Simulation summary

8-formula-unit SrTiO<sub>3</sub> perovskite supercell with 1 Nd substituted for Sr and 1 Al for Ti, one quasi-random cell, stress-free / DFT (LDA) (remark: not checked against measurements) / total energy minus the combined energy of 0.875 SrTiO<sub>3</sub> and 0.125 NdAlO<sub>3</sub>, each in the perovskite structure 33.9 meV per formula unit